Relaxed structures from a DFT study of the reaction GeH2(g) + Cl* → GeH2Cl* (insertion in a surface bond) at a surface Si atom on Cl-covered Si(111)

They can include metastable forms, forms that only their symmetry keeps from distorting, and reference structures, such as a clean host or a free molecule. Many lattices were held, and may come from another functional. Learned potentials proposed many of the starting structures, and made any amorphous part.

A slab (9 Cl, 1 Ge, 11 H and 72 Si atoms), relaxed in r2SCAN+rVV10 with the first 27 atoms held:
93
Lattice="11.5311 0 0 -5.7655 9.9862 0 0 0 30" pbc="T T F"
H 0 0 6
H 3.844 0 6
H 7.687 0 6
H -1.922 3.329 6
H 1.922 3.329 6
H 5.765 3.329 6
H -3.844 6.657 6
H 0 6.657 6
H 3.844 6.657 6
Si 0 0 7.49
Si 3.844 0 7.49
Si 7.687 0 7.49
Si -1.922 3.329 7.49
Si 1.922 3.329 7.49
Si 5.765 3.329 7.49
Si -3.844 6.657 7.49
Si 0 6.657 7.49
Si 3.844 6.657 7.49
Si 0 2.219 8.275
Si 3.844 2.219 8.275
Si 7.687 2.219 8.275
Si -1.922 5.548 8.275
Si 1.922 5.548 8.275
Si 5.766 5.548 8.275
Si -3.844 8.877 8.275
Si 0 8.877 8.275
Si 3.844 8.877 8.275
Si 0.005 2.232 10.623
Si 3.842 2.222 10.619
Si 7.684 2.221 10.619
Si 5.763 5.548 10.619
Si -1.918 5.552 10.625
Si 1.916 5.552 10.62
Si -3.833 8.871 10.63
Si -0.002 8.871 10.625
Si 3.835 8.866 10.623
Si 1.923 1.109 11.399
Si 5.762 1.108 11.399
Si 9.614 1.107 11.368
Si 3.839 4.441 11.399
Si 7.686 4.443 11.399
Si 0.001 4.452 11.428
Si -1.911 7.761 11.441
Si 1.911 7.759 11.428
Si 5.767 7.767 11.399
Si 1.929 1.112 13.749
Si 5.76 1.113 13.748
Si 9.616 1.106 13.702
Si 3.835 4.444 13.75
Si 7.681 4.443 13.748
Si 5.767 7.761 13.749
Si 0.003 4.498 13.788
Si -1.865 7.735 13.806
Si 1.871 7.735 13.788
Si -0.001 0.002 14.501
Si -1.914 3.321 14.472
Si 1.911 3.335 14.527
Si 5.757 3.334 14.527
Si -3.832 6.663 14.534
Si 3.833 6.664 14.527
Si -1.919 9.973 14.534
Si 1.933 9.983 14.473
Si 0.007 6.653 14.795
Si 0 0.002 16.847
Si 7.73 0.032 16.806
Si 9.602 3.276 16.805
Si 3.83 0.032 16.89
Si 5.747 3.341 16.881
Si 1.903 3.355 16.878
Si 3.813 6.663 16.878
Si 7.653 6.657 16.89
Si -0.064 6.694 17.445
Si -0.001 2.215 17.63
Si 7.678 2.225 17.611
Si -2.02 5.439 17.633
Si -3.857 8.887 17.641
Si 3.85 8.882 17.63
Si 0.046 9.015 17.635
Si 3.821 2.243 17.657
Si 5.734 5.558 17.657
Si 1.953 5.532 17.76
Cl -0.003 2.229 19.695
Cl 3.852 2.175 19.72
Cl 7.707 2.208 19.675
Cl -2.202 5.029 19.725
Cl 5.812 5.566 19.72
Cl 3.843 8.877 19.694
Cl -4.005 8.979 19.698
Cl 0.312 9.378 19.726
Cl 2.33 5.319 19.786
Ge -0.605 7.002 20.087
H -1.852 7.725 20.621
H 0.128 6.577 21.383

A slab (9 Cl, 1 Ge, 11 H and 72 Si atoms), relaxed in r2SCAN+rVV10 with the first 27 atoms held:
93
Lattice="11.5311 0 0 -5.7655 9.9862 0 0 0 30" pbc="T T F"
H 0 0 6
H 3.844 0 6
H 7.687 0 6
H -1.922 3.329 6
H 1.922 3.329 6
H 5.765 3.329 6
H -3.844 6.657 6
H 0 6.657 6
H 3.844 6.657 6
Si 0 0 7.49
Si 3.844 0 7.49
Si 7.687 0 7.49
Si -1.922 3.329 7.49
Si 1.922 3.329 7.49
Si 5.765 3.329 7.49
Si -3.844 6.657 7.49
Si 0 6.657 7.49
Si 3.844 6.657 7.49
Si 0 2.219 8.275
Si 3.844 2.219 8.275
Si 7.687 2.219 8.275
Si -1.922 5.548 8.275
Si 1.922 5.548 8.275
Si 5.766 5.548 8.275
Si -3.844 8.877 8.275
Si 0 8.877 8.275
Si 3.844 8.877 8.275
Si 0 2.229 10.63
Si 3.845 2.216 10.618
Si 7.686 2.215 10.618
Si -1.917 5.547 10.625
Si 1.916 5.547 10.625
Si 5.765 5.543 10.619
Si -3.83 8.873 10.623
Si 0 8.868 10.62
Si 3.83 8.873 10.623
Si 1.923 1.108 11.4
Si 5.766 1.102 11.399
Si 9.61 1.108 11.399
Si 0 4.448 11.44
Si 3.841 4.433 11.399
Si 7.691 4.432 11.398
Si -1.909 7.758 11.428
Si 1.91 7.759 11.428
Si 5.766 7.77 11.369
Si 1.927 1.109 13.749
Si 5.766 1.096 13.749
Si 9.605 1.109 13.748
Si 3.843 4.428 13.749
Si 7.688 4.427 13.748
Si 5.765 7.77 13.703
Si 0 4.5 13.806
Si -1.866 7.734 13.788
Si 1.867 7.736 13.788
Si -1.911 3.331 14.532
Si 1.912 3.332 14.534
Si 5.766 3.315 14.528
Si -3.845 6.663 14.472
Si 3.845 6.664 14.474
Si -1.921 9.968 14.526
Si 1.923 9.969 14.526
Si 5.766 9.979 14.501
Si 0.001 6.659 14.799
Si 3.891 6.67 16.807
Si 7.638 6.669 16.804
Si 5.766 9.978 16.846
Si 1.942 3.294 16.891
Si 5.766 3.3 16.881
Si 9.59 3.29 16.888
Si -1.91 9.949 16.877
Si 1.909 9.948 16.877
Si -0.001 6.575 17.457
Si 0.002 2.194 17.642
Si -2.065 5.506 17.631
Si 2.064 5.509 17.639
Si 5.765 5.53 17.608
Si -3.849 8.869 17.628
Si 3.851 8.87 17.629
Si 3.852 2.179 17.656
Si 7.68 2.178 17.656
Si 0 8.903 17.76
Cl 0.002 2.015 19.699
Cl 3.802 2.243 19.719
Cl 7.734 2.247 19.719
Cl -2.514 5.55 19.725
Cl 2.512 5.559 19.728
Cl 5.764 5.563 19.672
Cl -3.84 8.858 19.692
Cl 3.844 8.865 19.693
Cl 0 9.341 19.784
Ge -0.014 5.971 20.09
H -0.002 4.513 20.576
H -0.027 6.781 21.412

A slab (9 Cl, 1 Ge, 11 H and 72 Si atoms), relaxed in r2SCAN+rVV10 with the first 27 atoms held:
93
Lattice="11.5311 0 0 -5.7655 9.9862 0 0 0 30" pbc="T T F"
H 0 0 6
H 3.844 0 6
H 7.687 0 6
H -1.922 3.329 6
H 1.922 3.329 6
H 5.765 3.329 6
H -3.844 6.657 6
H 0 6.657 6
H 3.844 6.657 6
Si 0 0 7.49
Si 3.844 0 7.49
Si 7.687 0 7.49
Si -1.922 3.329 7.49
Si 1.922 3.329 7.49
Si 5.765 3.329 7.49
Si -3.844 6.657 7.49
Si 0 6.657 7.49
Si 3.844 6.657 7.49
Si 0 2.219 8.275
Si 3.844 2.219 8.275
Si 7.687 2.219 8.275
Si -1.922 5.548 8.275
Si 1.922 5.548 8.275
Si 5.766 5.548 8.275
Si -3.844 8.877 8.275
Si 0 8.877 8.275
Si 3.844 8.877 8.275
Si 0 2.226 10.626
Si 3.843 2.217 10.62
Si 7.688 2.217 10.619
Si -1.919 5.546 10.625
Si 1.921 5.546 10.625
Si 5.766 5.54 10.622
Si -3.839 8.877 10.623
Si 0.001 8.875 10.62
Si 3.839 8.877 10.622
Si 1.921 1.113 11.406
Si 5.766 1.108 11.401
Si 9.611 1.112 11.404
Si 0.002 4.444 11.428
Si 3.842 4.432 11.409
Si 7.691 4.431 11.407
Si -1.914 7.764 11.41
Si 1.918 7.763 11.412
Si 5.766 7.763 11.382
Si 5.765 7.76 13.72
Si 1.919 1.117 13.757
Si 5.767 1.107 13.75
Si 9.615 1.115 13.754
Si 3.84 4.43 13.762
Si 7.693 4.428 13.759
Si 0.003 4.459 13.789
Si -1.909 7.764 13.763
Si 1.914 7.762 13.766
Si 3.842 0.002 14.528
Si 7.693 0.001 14.528
Si 5.767 3.322 14.542
Si 3.85 6.656 14.513
Si 7.686 6.658 14.501
Si 5.767 9.969 14.509
Si -1.912 3.329 14.564
Si 1.918 3.331 14.574
Si 0.003 6.671 14.622
Si 7.682 6.651 16.837
Si -1.91 3.308 16.93
Si 1.907 3.31 16.942
Si 5.765 3.318 16.898
Si 3.84 6.639 16.853
Si -1.928 9.98 16.875
Si 1.929 9.978 16.876
Si 5.764 9.957 16.85
Si 0.005 6.649 17.031
Si 5.77 5.549 17.624
Si -3.844 8.858 17.633
Si 3.846 8.852 17.633
Si -0.002 2.158 17.675
Si 3.844 2.204 17.671
Si 7.686 2.204 17.668
Si -1.962 5.53 17.669
Si 1.95 5.519 17.714
Si 0 8.909 17.674
Cl -0.013 1.833 19.712
Cl 3.835 2.188 19.734
Cl 7.694 2.199 19.731
Cl -2.478 5.535 19.728
Cl 2.613 5.561 19.739
Cl 5.81 5.572 19.689
Cl -3.821 8.839 19.695
Cl 3.83 8.855 19.695
Cl 0.001 9.113 19.726
Ge 0.077 5.169 20.003
H 0.061 6.59 20.619
H 0.072 4.312 21.3

A slab (9 Cl, 1 Ge, 11 H and 72 Si atoms), relaxed in r2SCAN+rVV10 with the first 27 atoms held:
93
Lattice="11.5311 0 0 -5.7655 9.9862 0 0 0 30" pbc="T T F"
H 0 0 6
H 3.844 0 6
H 7.687 0 6
H -1.922 3.329 6
H 1.922 3.329 6
H 5.765 3.329 6
H -3.844 6.657 6
H 0 6.657 6
H 3.844 6.657 6
Si 0 0 7.49
Si 3.844 0 7.49
Si 7.687 0 7.49
Si -1.922 3.329 7.49
Si 1.922 3.329 7.49
Si 5.765 3.329 7.49
Si -3.844 6.657 7.49
Si 0 6.657 7.49
Si 3.844 6.657 7.49
Si 0 2.219 8.275
Si 3.844 2.219 8.275
Si 7.687 2.219 8.275
Si -1.922 5.548 8.275
Si 1.922 5.548 8.275
Si 5.766 5.548 8.275
Si -3.844 8.877 8.275
Si 0 8.877 8.275
Si 3.844 8.877 8.275
Si -0.001 2.223 10.622
Si 3.842 2.218 10.623
Si 7.689 2.219 10.619
Si -1.92 5.549 10.622
Si 1.923 5.548 10.623
Si 5.763 5.544 10.622
Si -3.844 8.876 10.628
Si 0.007 8.876 10.621
Si 3.846 8.876 10.622
Si 1.918 1.113 11.408
Si 5.767 1.109 11.4
Si 9.611 1.109 11.401
Si 0.002 4.442 11.411
Si 3.841 4.436 11.412
Si 7.689 4.437 11.402
Si -1.912 7.768 11.405
Si 1.928 7.764 11.412
Si 5.763 7.761 11.407
Si 5.767 1.109 13.748
Si 1.909 1.118 13.759
Si 9.611 1.11 13.75
Si 3.835 4.431 13.765
Si 7.689 4.437 13.75
Si 0.001 4.45 13.765
Si -1.907 7.773 13.755
Si 1.933 7.762 13.765
Si 5.758 7.752 13.758
Si 3.836 0.011 14.522
Si 7.691 0 14.532
Si -1.919 3.33 14.535
Si 5.767 3.325 14.532
Si -3.83 6.661 14.514
Si 5.76 9.971 14.527
Si 1.91 3.334 14.567
Si 3.843 6.64 14.574
Si 0.012 6.667 14.568
Si 3.833 0.015 16.869
Si 7.693 0.002 16.884
Si -1.919 3.33 16.888
Si 5.768 3.324 16.883
Si 1.911 3.353 16.931
Si 3.841 6.632 16.94
Si -3.823 6.664 16.856
Si 0.043 6.657 16.936
Si 5.76 9.967 16.874
Si -0.009 2.19 17.645
Si 5.81 5.544 17.637
Si -1.905 5.555 17.639
Si -3.84 8.875 17.643
Si -0.013 8.907 17.641
Si 3.836 2.232 17.655
Si 7.691 2.22 17.656
Si 3.837 8.861 17.661
Si 1.94 5.542 17.811
Cl -0.094 2.025 19.702
Cl 7.698 2.224 19.716
Cl 3.801 2.302 19.717
Cl 5.995 5.532 19.68
Cl -1.892 5.568 19.71
Cl 3.781 8.804 19.724
Cl -3.84 8.873 19.704
Cl -0.094 9.104 19.696
Ge 1.594 5.569 20.227
H 0.781 4.344 20.6
H 0.913 6.874 20.595
Cl 3.309 5.483 21.528

A slab (9 Cl, 1 Ge, 11 H and 72 Si atoms), relaxed in r2SCAN+rVV10 with the first 27 atoms held:
93
Lattice="11.5311 0 0 -5.7655 9.9862 0 0 0 30" pbc="T T F"
H 0 0 6
H 3.844 0 6
H 7.687 0 6
H -1.922 3.329 6
H 1.922 3.329 6
H 5.765 3.329 6
H -3.844 6.657 6
H 0 6.657 6
H 3.844 6.657 6
Si 0 0 7.49
Si 3.844 0 7.49
Si 7.687 0 7.49
Si -1.922 3.329 7.49
Si 1.922 3.329 7.49
Si 5.765 3.329 7.49
Si -3.844 6.657 7.49
Si 0 6.657 7.49
Si 3.844 6.657 7.49
Si 0 2.219 8.275
Si 3.844 2.219 8.275
Si 7.687 2.219 8.275
Si -1.922 5.548 8.275
Si 1.922 5.548 8.275
Si 5.766 5.548 8.275
Si -3.844 8.877 8.275
Si 0 8.877 8.275
Si 3.844 8.877 8.275
Si 0.001 2.218 10.623
Si 3.845 2.219 10.622
Si 7.688 2.218 10.622
Si -1.921 5.547 10.623
Si 1.923 5.547 10.623
Si 5.766 5.548 10.622
Si -3.841 8.877 10.623
Si 0.001 8.876 10.623
Si 3.844 8.876 10.621
Si 1.924 1.109 11.409
Si 5.767 1.109 11.407
Si 9.61 1.108 11.406
Si 0.001 4.437 11.407
Si 3.846 4.437 11.406
Si 7.688 4.437 11.406
Si -1.919 7.766 11.408
Si 1.923 7.766 11.406
Si 5.767 7.767 11.403
Si 1.927 1.11 13.761
Si 5.768 1.108 13.758
Si 9.611 1.107 13.756
Si 0.002 4.436 13.758
Si 3.849 4.437 13.757
Si 7.689 4.437 13.756
Si -1.915 7.766 13.76
Si 1.927 7.767 13.757
Si 5.772 7.769 13.752
Si 0.004 0 14.541
Si -1.92 3.326 14.539
Si 1.927 3.331 14.544
Si 5.769 3.327 14.544
Si -3.839 6.657 14.538
Si 0.008 6.654 14.543
Si 3.852 6.658 14.535
Si -1.917 9.985 14.548
Si 1.924 9.984 14.544
Si 1.923 3.315 16.9
Si 5.767 3.324 16.899
Si 9.608 3.325 16.89
Si -0.008 6.655 16.899
Si 3.848 6.655 16.888
Si 7.685 6.656 16.89
Si -1.917 9.983 16.904
Si 1.922 9.982 16.9
Si 5.767 9.98 16.894
Si 1.922 5.542 17.643
Si -0.003 2.214 17.661
Si 3.849 2.215 17.676
Si 7.69 2.216 17.667
Si -1.928 5.543 17.66
Si 5.769 5.544 17.665
Si -3.841 8.872 17.665
Si 0.004 8.871 17.675
Si 3.845 8.874 17.665
Cl 0.019 2.25 19.72
Cl 3.835 2.236 19.732
Cl 7.701 2.222 19.725
Cl -1.889 5.544 19.716
Cl 5.795 5.549 19.723
Cl 2.116 5.659 19.725
Cl 0.015 8.848 19.734
Cl -3.835 8.871 19.723
Cl 3.864 8.894 19.723
H 2.133 3.91 22.142
Ge 0.892 4.902 22.086
H 1.827 6.121 22.501

A slab (9 Cl, 1 Ge, 11 H and 72 Si atoms), relaxed in r2SCAN+rVV10 with the first 27 atoms held:
93
Lattice="11.5311 0 0 -5.7655 9.9862 0 0 0 30" pbc="T T F"
H 0 0 6
H 3.844 0 6
H 7.687 0 6
H -1.922 3.329 6
H 1.922 3.329 6
H 5.765 3.329 6
H -3.844 6.657 6
H 0 6.657 6
H 3.844 6.657 6
Si 0 0 7.49
Si 3.844 0 7.49
Si 7.687 0 7.49
Si -1.922 3.329 7.49
Si 1.922 3.329 7.49
Si 5.765 3.329 7.49
Si -3.844 6.657 7.49
Si 0 6.657 7.49
Si 3.844 6.657 7.49
Si 0 2.219 8.275
Si 3.844 2.219 8.275
Si 7.687 2.219 8.275
Si -1.922 5.548 8.275
Si 1.922 5.548 8.275
Si 5.766 5.548 8.275
Si -3.844 8.877 8.275
Si 0 8.877 8.275
Si 3.844 8.877 8.275
Si 0.001 2.219 10.622
Si 3.844 2.219 10.621
Si 7.688 2.219 10.622
Si -1.921 5.547 10.623
Si 1.923 5.548 10.622
Si 5.766 5.547 10.622
Si -3.843 8.876 10.623
Si 0.001 8.877 10.623
Si 3.845 8.877 10.623
Si 1.923 1.109 11.405
Si 5.766 1.11 11.404
Si 9.611 1.11 11.405
Si 0.001 4.438 11.406
Si 3.845 4.438 11.406
Si 7.689 4.438 11.407
Si -1.92 7.766 11.407
Si 1.924 7.767 11.406
Si 5.766 7.766 11.408
Si 1.924 1.108 13.755
Si 5.767 1.113 13.754
Si 9.612 1.111 13.756
Si 0.002 4.439 13.757
Si 3.845 4.438 13.757
Si 7.69 4.44 13.757
Si -1.92 7.768 13.758
Si 1.923 7.77 13.757
Si 5.766 7.766 13.76
Si 0.003 -0.001 14.539
Si 3.847 0.001 14.541
Si 7.689 0.004 14.537
Si -1.919 3.33 14.543
Si 1.924 3.327 14.54
Si 5.769 3.331 14.541
Si -3.84 6.658 14.542
Si 0.004 6.658 14.542
Si 3.842 6.656 14.544
Si 0.01 0.008 16.891
Si 3.848 0.007 16.895
Si 7.692 0.007 16.889
Si -1.917 3.334 16.897
Si 1.929 3.334 16.895
Si 5.771 3.334 16.895
Si -3.835 6.662 16.896
Si 0.001 6.669 16.897
Si 3.861 6.672 16.901
Si 1.932 5.561 17.642
Si 0.005 2.225 17.665
Si 3.851 2.224 17.667
Si 7.693 2.223 17.663
Si -1.915 5.551 17.669
Si 5.776 5.551 17.666
Si -3.837 8.881 17.664
Si 0.006 8.886 17.664
Si 3.852 8.892 17.658
Cl -0.006 2.197 19.724
Cl 3.853 2.213 19.726
Cl 7.689 2.216 19.722
Cl -1.915 5.55 19.728
Cl 5.749 5.555 19.723
Cl -3.838 8.875 19.723
Cl 0.02 8.858 19.721
Cl 3.828 8.851 19.713
Cl 1.839 5.384 19.751
H 3.822 6.61 21.92
H 1.877 7.791 21.895
Ge 2.297 6.3 22.223

A slab (9 Cl, 1 Ge, 11 H and 72 Si atoms), relaxed in r2SCAN+rVV10 with the first 27 atoms held:
93
Lattice="11.5311 0 0 -5.7655 9.9862 0 0 0 30" pbc="T T F"
H 0 0 6
H 3.844 0 6
H 7.687 0 6
H -1.922 3.329 6
H 1.922 3.329 6
H 5.765 3.329 6
H -3.844 6.657 6
H 0 6.657 6
H 3.844 6.657 6
Si 0 0 7.49
Si 3.844 0 7.49
Si 7.687 0 7.49
Si -1.922 3.329 7.49
Si 1.922 3.329 7.49
Si 5.765 3.329 7.49
Si -3.844 6.657 7.49
Si 0 6.657 7.49
Si 3.844 6.657 7.49
Si 0 2.219 8.275
Si 3.844 2.219 8.275
Si 7.687 2.219 8.275
Si -1.922 5.548 8.275
Si 1.922 5.548 8.275
Si 5.766 5.548 8.275
Si -3.844 8.877 8.275
Si 0 8.877 8.275
Si 3.844 8.877 8.275
Si 0.004 2.222 10.62
Si 3.84 2.224 10.625
Si 7.69 2.22 10.619
Si -1.914 5.537 10.623
Si 1.923 5.543 10.626
Si 5.755 5.542 10.63
Si -3.849 8.891 10.622
Si 0.004 8.88 10.619
Si 3.845 8.879 10.618
Si 1.921 1.124 11.427
Si 5.767 1.115 11.399
Si 9.614 1.112 11.4
Si 0.011 4.43 11.428
Si 3.833 4.433 11.441
Si 7.686 4.438 11.4
Si -1.926 7.765 11.367
Si 1.927 7.766 11.399
Si 5.766 7.767 11.398
Si 5.772 1.118 13.749
Si 9.619 1.116 13.75
Si 7.687 4.433 13.75
Si -1.927 7.767 13.701
Si 1.929 7.771 13.749
Si 5.761 7.773 13.748
Si 1.92 1.175 13.787
Si 0.052 4.406 13.788
Si 3.788 4.409 13.807
Si 0.014 0.01 14.526
Si 7.696 0.007 14.526
Si -1.909 3.337 14.527
Si 5.754 3.338 14.538
Si 3.846 6.648 14.533
Si -3.838 6.661 14.499
Si -0.01 6.656 14.471
Si -1.929 9.983 14.472
Si 1.917 3.328 14.797
Si -3.838 6.664 16.844
Si -0.042 6.696 16.804
Si -1.914 9.943 16.805
Si 0.024 0.034 16.876
Si 7.706 0.015 16.88
Si -1.888 3.337 16.878
Si 5.802 3.333 16.895
Si 3.865 6.696 16.889
Si 1.988 3.376 17.452
Si 3.942 2.119 17.637
Si -1.922 5.557 17.631
Si 5.787 5.565 17.644
Si 1.881 5.699 17.63
Si -3.839 8.877 17.63
Si 0.009 8.889 17.609
Si 7.722 2.232 17.655
Si 3.872 8.908 17.653
Si -0.025 2.21 17.762
Cl 4.114 1.709 19.732
Cl 7.648 2.237 19.718
Cl -1.907 5.553 19.695
Cl 5.958 5.663 19.699
Cl 1.614 6.069 19.722
Cl 3.843 8.838 19.716
Cl -3.836 8.888 19.694
Cl -0.027 8.875 19.673
Cl -0.392 1.994 19.789
Ge 2.519 3.694 20.078
H 3.791 4.424 20.536
H 1.834 3.301 21.411

A slab (9 Cl, 1 Ge, 11 H and 72 Si atoms), relaxed in r2SCAN+rVV10 with the first 27 atoms held:
93
Lattice="11.5311 0 0 -5.7655 9.9862 0 0 0 30" pbc="T T F"
H 0 0 6
H 3.844 0 6
H 7.687 0 6
H -1.922 3.329 6
H 1.922 3.329 6
H 5.765 3.329 6
H -3.844 6.657 6
H 0 6.657 6
H 3.844 6.657 6
Si 0 0 7.49
Si 3.844 0 7.49
Si 7.687 0 7.49
Si -1.922 3.329 7.49
Si 1.922 3.329 7.49
Si 5.765 3.329 7.49
Si -3.844 6.657 7.49
Si 0 6.657 7.49
Si 3.844 6.657 7.49
Si 0 2.219 8.275
Si 3.844 2.219 8.275
Si 7.687 2.219 8.275
Si -1.922 5.548 8.275
Si 1.922 5.548 8.275
Si 5.766 5.548 8.275
Si -3.844 8.877 8.275
Si 0 8.877 8.275
Si 3.844 8.877 8.275
Si 0.005 2.219 10.625
Si 3.838 2.219 10.625
Si 7.688 2.216 10.619
Si -1.907 5.547 10.623
Si 1.922 5.542 10.62
Si 5.752 5.545 10.623
Si -3.843 8.888 10.63
Si 0.002 8.875 10.619
Si 3.842 8.875 10.619
Si 1.922 1.121 11.44
Si 5.763 1.106 11.399
Si 9.612 1.106 11.399
Si 0.014 4.431 11.427
Si 3.831 4.431 11.427
Si 7.689 4.445 11.368
Si -1.92 7.768 11.4
Si 1.922 7.762 11.4
Si 5.766 7.768 11.398
Si 5.766 1.103 13.748
Si 9.612 1.103 13.749
Si 7.69 4.447 13.702
Si -1.914 7.771 13.75
Si 5.763 7.77 13.747
Si 1.923 1.173 13.806
Si 0.056 4.41 13.788
Si 3.79 4.411 13.787
Si 1.924 7.759 13.75
Si 0.013 0.005 14.533
Si 3.836 0.007 14.535
Si -1.922 3.339 14.473
Si 5.77 3.34 14.472
Si 0.004 6.644 14.528
Si 3.847 6.645 14.525
Si -3.84 6.655 14.501
Si 1.924 9.978 14.528
Si 1.923 3.334 14.796
Si 5.815 3.347 16.805
Si 9.563 3.347 16.806
Si -3.84 6.654 16.846
Si 0.015 6.626 16.879
Si 3.834 6.626 16.874
Si -1.9 9.956 16.892
Si 1.923 9.964 16.881
Si 5.749 9.952 16.888
Si 1.923 3.251 17.443
Si -0.141 2.183 17.633
Si 3.987 2.187 17.636
Si 7.689 2.208 17.61
Si -1.925 5.546 17.631
Si 5.775 5.547 17.628
Si -3.841 8.856 17.643
Si 0.011 8.842 17.657
Si 3.837 8.841 17.654
Si 1.927 5.578 17.756
Cl -0.587 2.224 19.724
Cl 4.438 2.236 19.725
Cl 7.691 2.245 19.674
Cl -1.915 5.539 19.695
Cl 5.773 5.541 19.692
Cl -3.84 8.681 19.699
Cl -0.031 8.898 19.719
Cl 3.887 8.902 19.716
Cl 1.94 6.01 19.781
Ge 1.921 2.644 20.095
H 1.928 1.192 20.601
H 1.918 3.466 21.41

A slab (9 Cl, 1 Ge, 11 H and 72 Si atoms), relaxed in r2SCAN+rVV10 with the first 27 atoms held:
93
Lattice="11.5311 0 0 -5.7655 9.9862 0 0 0 30" pbc="T T F"
H 0 0 6
H 3.844 0 6
H 7.687 0 6
H -1.922 3.329 6
H 1.922 3.329 6
H 5.765 3.329 6
H -3.844 6.657 6
H 0 6.657 6
H 3.844 6.657 6
Si 0 0 7.49
Si 3.844 0 7.49
Si 7.687 0 7.49
Si -1.922 3.329 7.49
Si 1.922 3.329 7.49
Si 5.765 3.329 7.49
Si -3.844 6.657 7.49
Si 0 6.657 7.49
Si 3.844 6.657 7.49
Si 0 2.219 8.275
Si 3.844 2.219 8.275
Si 7.687 2.219 8.275
Si -1.922 5.548 8.275
Si 1.922 5.548 8.275
Si 5.766 5.548 8.275
Si -3.844 8.877 8.275
Si 0 8.877 8.275
Si 3.844 8.877 8.275
Si 0.003 2.222 10.625
Si 3.838 2.221 10.62
Si 7.686 2.219 10.618
Si -1.91 5.541 10.63
Si 1.92 5.542 10.625
Si 5.758 5.535 10.623
Si -3.838 8.888 10.623
Si -0.001 8.879 10.619
Si 3.841 8.877 10.619
Si 1.923 1.122 11.427
Si 5.762 1.112 11.4
Si 9.609 1.112 11.399
Si 0.012 4.431 11.441
Si 3.832 4.429 11.427
Si 7.69 4.437 11.399
Si -1.919 7.766 11.4
Si 1.918 7.766 11.399
Si 5.771 7.762 11.368
Si 5.759 1.114 13.75
Si 9.606 1.112 13.749
Si 7.691 4.431 13.748
Si -1.914 7.769 13.749
Si 1.917 7.77 13.749
Si 5.774 7.761 13.701
Si 1.925 1.169 13.787
Si 0.058 4.405 13.808
Si 3.793 4.405 13.787
Si 3.834 0.006 14.526
Si 7.681 0.005 14.529
Si -1.908 3.333 14.535
Si 5.756 3.335 14.525
Si 0.003 6.645 14.536
Si -3.844 6.658 14.5
Si 3.856 6.653 14.472
Si -5.755 9.976 14.472
Si 1.931 3.323 14.795
Si 3.885 6.69 16.805
Si 7.685 6.66 16.846
Si 5.758 9.933 16.805
Si 3.824 0.027 16.877
Si 7.67 0.012 16.884
Si 5.733 3.335 16.876
Si 9.573 3.329 16.89
Si -0.017 6.691 16.892
Si 1.854 3.366 17.44
Si -0.1 2.11 17.633
Si -1.939 5.559 17.643
Si 5.768 5.553 17.629
Si 1.965 5.686 17.632
Si -3.845 8.873 17.629
Si 3.836 8.88 17.61
Si 7.655 2.23 17.656
Si -0.024 8.902 17.657
Si 3.872 2.205 17.756
Cl -0.287 1.7 19.724
Cl 7.731 2.246 19.718
Cl 5.756 5.547 19.694
Cl -2.095 5.651 19.699
Cl 2.227 6.05 19.724
Cl 0.006 8.835 19.72
Cl -3.846 8.883 19.693
Cl 3.872 8.86 19.674
Cl 4.247 1.991 19.782
Ge 1.313 3.678 20.088
H 0.059 4.401 20.604
H 2.032 3.262 21.394

A slab (9 Cl, 1 Ge, 11 H and 72 Si atoms), relaxed in r2SCAN+rVV10 with the first 27 atoms held:
93
Lattice="11.5311 0 0 -5.7655 9.9862 0 0 0 30" pbc="T T F"
H 0 0 6
H 3.844 0 6
H 7.687 0 6
H -1.922 3.329 6
H 1.922 3.329 6
H 5.765 3.329 6
H -3.844 6.657 6
H 0 6.657 6
H 3.844 6.657 6
Si 0 0 7.49
Si 3.844 0 7.49
Si 7.687 0 7.49
Si -1.922 3.329 7.49
Si 1.922 3.329 7.49
Si 5.765 3.329 7.49
Si -3.844 6.657 7.49
Si 0 6.657 7.49
Si 3.844 6.657 7.49
Si 0 2.219 8.275
Si 3.844 2.219 8.275
Si 7.687 2.219 8.275
Si -1.922 5.548 8.275
Si 1.922 5.548 8.275
Si 5.766 5.548 8.275
Si -3.844 8.877 8.275
Si 0 8.877 8.275
Si 3.844 8.877 8.275
Si 0.005 2.219 10.623
Si 3.845 2.226 10.622
Si 7.689 2.221 10.62
Si -1.916 5.545 10.622
Si 1.924 5.548 10.623
Si 5.766 5.55 10.621
Si -3.844 8.878 10.627
Si -0.001 8.877 10.624
Si 3.84 8.877 10.623
Si 1.929 1.113 11.408
Si 5.766 1.112 11.401
Si 9.612 1.112 11.401
Si 0.007 4.437 11.412
Si 3.846 4.445 11.413
Si 7.69 4.441 11.401
Si -1.92 7.762 11.408
Si 1.92 7.765 11.412
Si 5.76 7.767 11.407
Si 5.767 1.115 13.75
Si 7.691 4.44 13.75
Si 1.939 1.125 13.758
Si 9.613 1.114 13.751
Si 0.013 4.436 13.766
Si 3.846 4.454 13.767
Si -1.917 7.755 13.76
Si 1.915 7.766 13.766
Si 5.75 7.771 13.76
Si 0.017 0.013 14.514
Si 7.688 0.005 14.531
Si -1.916 3.332 14.535
Si 5.769 3.335 14.535
Si 7.675 6.661 14.527
Si -1.913 9.976 14.526
Si 1.939 3.339 14.572
Si 0.003 6.647 14.57
Si 3.83 6.667 14.58
Si 0.025 0.018 16.855
Si 7.688 0.006 16.883
Si -1.919 3.333 16.888
Si 5.772 3.334 16.887
Si 1.947 3.369 16.939
Si 0.02 6.634 16.934
Si 3.819 6.67 16.949
Si 7.667 6.663 16.876
Si -1.909 9.969 16.874
Si 0.018 2.234 17.638
Si 3.867 2.193 17.646
Si -1.95 5.556 17.645
Si -3.839 8.88 17.647
Si 3.87 8.921 17.635
Si 7.692 2.223 17.657
Si 5.749 5.551 17.666
Si 0.013 8.862 17.658
Si 1.926 5.563 17.827
Cl 3.987 2.036 19.702
Cl 7.7 2.23 19.718
Cl 0.036 2.264 19.708
Cl 5.677 5.525 19.729
Cl -2.125 5.566 19.703
Cl 0.061 8.801 19.72
Cl -3.841 8.882 19.707
Cl 3.964 9.112 19.675
Ge 1.779 5.271 20.25
H 2.567 4.031 20.627
H 0.318 5.193 20.65
Cl 2.591 6.814 21.519
